## Co2Ce10Si5 (I422, No. 97)
r2SCAN results
E(lowest non-FM order) − E(FM): -3.7 meV per magnetic atom

## CrBrCl (Pmn21, No. 31)
r2SCAN+rVV10 results
E(lowest non-FM order) − E(FM): -2 meV per magnetic atom

## CoRbO2 (I-42d, No. 122)
r2SCAN+rVV10 results
E(lowest non-FM order) − E(FM): -302 meV per magnetic atom

## CrYI (P-3m1, No. 164)
r2SCAN+rVV10 results
E(lowest non-FM order) − E(FM): -613 meV per magnetic atom

## Fe3Tl5O7 (P1, No. 1)
r2SCAN results
E(lowest non-FM order) − E(FM): -201 meV per magnetic atom

## VMn2F6 (P42/mnm, No. 136)
r2SCAN results
E(lowest non-FM order) − E(FM): -21 meV per magnetic atom

## CoCs2O3 (C2/m, No. 12)
r2SCAN+U results
E(lowest non-FM order) − E(FM): -289 meV per magnetic atom

## NiBiF6 (R-3, No. 148)
r2SCAN+U results
E(lowest non-FM order) − E(FM): 25 meV per magnetic atom

## MnPdAs (P4/nmm)
r2SCAN results
E(lowest non-FM order) − E(FM): 60 meV per magnetic atom

## Fe4F13 (C2/m, No. 12)
r2SCAN+U results
E(lowest non-FM order) − E(FM): -101.9 meV per magnetic atom

## Fe2TlO5 (P-1, No. 2)
r2SCAN+U results
remark: the magnetic order is undecided
E(lowest non-FM order) − E(FM): -87.2 meV per magnetic atom

## manganese(IV) fluoride (MnF4) (I41md, No. 109)
r2SCAN+U results
E(lowest non-FM order) − E(FM): 1 meV per magnetic atom

## CoLa (R-3m, No. 166)
r2SCAN results
E(lowest non-FM order) − E(FM): 22 meV per magnetic atom

## CuAgF5 (P-1, No. 2)
r2SCAN results
E(lowest non-FM order) − E(FM): -116 meV per magnetic atom

## Mn2SnSe3S (Amm2)
r2SCAN results
E(lowest non-FM order) − E(FM): -77 meV per magnetic atom

## TiFe3Ba4O12 (Im-3, No. 204)
r2SCAN results
E(lowest non-FM order) − E(FM): 10 meV per magnetic atom

## V2BiRbO6 (P4/mmm, No. 123)
r2SCAN+U results
E(lowest non-FM order) − E(FM): -23 meV per magnetic atom

## ZrKTe2 (R3m, No. 160)
r2SCAN+rVV10 results
E(lowest non-FM order) − E(FM): -1 meV per magnetic atom

## AgHg(SeO4)2 (P-1)
r2SCAN results
E(lowest non-FM order) − E(FM): -55 meV per magnetic atom

## CoCuF6 (C2/c, No. 15)
r2SCAN+U results
E(lowest non-FM order) − E(FM): -148.7 meV per magnetic atom

## AgFeCrF7 (Cc)
r2SCAN+rVV10 results
E(lowest non-FM order) − E(FM): -68 meV per magnetic atom

## VBi2O5 (I4mm, No. 107)
r2SCAN+rVV10 results
E(lowest non-FM order) − E(FM): -31 meV per magnetic atom

## V3Cr2Se6 (R3, No. 146)
r2SCAN results
E(lowest non-FM order) − E(FM): -74 meV per magnetic atom

## CuFeKAs2 (I-4m2, No. 119)
r2SCAN results
E(lowest non-FM order) − E(FM): -218 meV per magnetic atom